We ran r2SCAN (VASP, relaxed, spin orbit: False) on substitutional Sb on Si site 3 (2 Ti and 4 Si neighbors) in layer 2 of the a-Ti₀.₅₀Si₀.₅₀/Si interface (sample 14) and found that its ΔE_seg (bulk reference) is -0.986 eV, its electron SBH shift is -0.0392 eV and its V_doped − V_undoped is 11.3 Å^3.
We ran CCSD(T) (PySCF, jul-cc-pV(D+d)Z) on H₃Sn–NH₂ bond insertion by SnCl₂ and found that its binding energy (BE) of the intermediate complex is 111.82 kJ/mol, its energy of the insertion transition state relative to the free reactants is 33.09 kJ/mol and its ΔE_rxn is -36.69 kJ/mol.
When the Ru (101̄3) GB (configuration 2) with a vacancy at its compressed site is calculated with PET-MAD (a learned potential), the E_seg per defect is -0.918 eV, the GB energy is 1.88 J m-2 and the grain boundary excess volume is 0.442 Å.
When Si(111)/SiO₂ interface model A with S migrating along the 168° Si3+–O–Si4+ linkage across site 44 is calculated with PET-MAD (a learned potential), the E_final − E_initial for the jump is 0.248 eV and the hopping barrier is 1.12 eV.
When a Σ11(113) grain boundary in Rh with P in hole 1 is calculated with r2SCAN (our DFT code, relaxing), the E_seg per defect is -0.971 eV, the GB energy is -0.808 J m-2, the grain boundary excess volume is 0.918 Å and the area-specific resistance is 0.5141 fΩ m².
When the C-doped a-Ti₀.₅₀Si₀.₅₀/Si contact (wide-cell sample 5, dopant on Si site 1 in plane 4, with 4 Si neighbors) is calculated with r2SCAN (VASP, relaxed), the ΔE_seg (bulk reference) is -0.257 eV, the electron SBH shift is 0.00977 eV and the V_doped − V_undoped is -15.4 Å^3.
We ran ωB97M-V (PySCF) on H₃Sn–SbH₂ bond insertion by GaF and found that its binding energy (BE) of the intermediate complex is 16.14 kJ/mol, its energy of the insertion transition state relative to the free reactants is 131.18 kJ/mol and its ΔE_rxn is -15.60 kJ/mol.
When a (10-14) grain boundary in Ru with S for its roomy atom and S for its tight atom is calculated with LDA (CP2K, on a learned potential's structure), the area-specific resistance is 0.7877 fΩ m².
When O hopping along Si³⁺-CH2(for O)-Si⁴⁺ at a Si(001)/SiO2 interface, model A (across 12: Si-O-Si 140°) is calculated with PET-MAD (a learned potential), the E_final − E_initial for the jump is 0.00354 eV and the hopping barrier is 3.00 eV.
We ran HSE06 + SOC on C for Ge in the film (site 3, with 1 Ni and 3 Ge as neighbours) at a contact of amorphous Ni0.50Ge0.50 on Ge, sample 1 and found that its ΔE_seg (bulk reference) is -0.794 eV and its electron SBH shift is 0.0293 eV.
When the Ga-on-Si defect in atomic layer 2 (site 3, next to 4 Si atoms) of the Si/amorphous Ti₀.₃₃Si₀.₆₇ junction, sample 1 is calculated with a tunnelling model on r2SCAN (VASP, unrelaxed), the log₁₀ of contact resistivity ρc in Ω-cm² is -9.21.
We ran HSE06 + SOC on sample 3 of the junction between Si₀.₅Ge₀.₅ and amorphous Ti₀.₆₂(Si,Ge)0.38 with In in place of Ge (atomic layer 1, site 3, first coordination shell: 3 Ti, 1 Ge, 2 Si) and found that its ΔE_seg (bulk reference) is -0.629 eV and its electron SBH shift is 0.008 eV.
When a Σ27(115) grain boundary in Co with H in hole 1 and H in hole 3 and Si for its tight atom is calculated with PET-OMATPES (a learned potential), the E_seg per defect is -0.327 eV, the GB energy is 0.228 J m-2 and the grain boundary excess volume is 0.859 Å.
When S_Ge in the film at the a-Ti₀.₅₀Ge₀.₅₀/Ge interface (sample 2, site 9, neighbors: 6 Ti, 2 Ge) is calculated with HSE06 + SOC, the ΔE_seg (bulk reference) is -2.56 eV and the electron SBH shift is 0.00705 eV.
We ran a tunnelling model on HSE06 (our DFT code, unrelaxed) on substitutional Ga on Si site 2 (2 Ge and 2 Si neighbors) in layer 2 of the a-Ti₀.₅₀(Si,Ge)0.50/Si₀.₅Ge₀.₅ interface (sample 3) and found that its log₁₀ of contact resistivity ρc in Ω-cm² is -9.12.
We ran LDA (CP2K, on a learned potential's structure) on the S-doped Mo Σ3(110) twist GB (dopant on the small-volume substitutional site) and found that its area-specific resistance is 0.9884 fΩ m².
When O/Ti(1 ML)/Re(0001) (ε = +1.5%) is calculated with PET-MAD (a learned potential), the adsorption energy of atomic oxygen at 1/4 monolayer coverage is -6.54 eV, the differential Ead of O (θ from 1/4 to 1/2 ML) is -6.62 eV, the E_ads(O) from 1/2 to 1 ML is -6.00 eV and the wavenumber of the perpendicular mode of adsorbed O at 1/4 ML is 514 1/cm.
We ran r2SCAN (CP2K, relaxed) on Al hopping along Si⁴⁺-O-Si⁴⁺ in amorphous SiO2, model B (across 27: Si-O-Si 137°) and found that its E_final − E_initial for the jump is 0.263 eV and its hopping barrier is 0.606 eV.
We ran PET-MAD (a learned potential) on oxygen adsorbed on Ni(111) strained by -2.5% and found that its adsorption energy of atomic oxygen at 1/4 monolayer coverage is -3.45 eV, its differential Ead of O (θ from 1/4 to 1/2 ML) is -2.31 eV, its E_ads(O) from 1/2 to 1 ML is -0.381 eV and its wavenumber of the perpendicular mode of adsorbed O at 1/4 ML is 566 1/cm.
We ran a tunnelling model on r2SCAN (VASP, relaxed) on B_Si in the film at the a-Ti₀.₅₀Si₀.₅₀/Si interface (sample 9, site 5, neighbors: 7 Ti, 1 Si) and found that its log₁₀ of contact resistivity ρc in Ω-cm² is -8.49.
We ran r2SCAN (CP2K, on a learned potential's structure) on a Σ3(112) grain boundary in W with H in hole 1 and H in hole 3 and found that its area-specific resistance is 1.102 fΩ m².
When the W Σ19(116) GB with Cl segregated interstitially to both site 1 and site 2 is calculated with PET-MAD (a learned potential), the E_seg per defect is -2.83 eV, the GB energy is -0.493 J m-2 and the grain boundary excess volume is 1.02 Å.
We ran PET-MAD (a learned potential) on O₂ on O-covered Al(111) (θO = 3/4 ML) and found that its O₂ dissociation barrier height is 0.00 eV and its dissociative chemisorption energy ΔE_diss of O₂ is -12.0 eV.
We ran HSE06 (our DFT code) on oxygen on a monolayer of Zn on Ru(0001) and found that its adsorption energy of atomic oxygen at 1/4 monolayer coverage is -1.72 eV, its differential Ead of O (θ from 1/4 to 1/2 ML) is -1.23 eV, its E_ads(O) from 1/2 to 1 ML is 0.987 eV and its ΔWF at 1/4 ML coverage is 0.72 eV.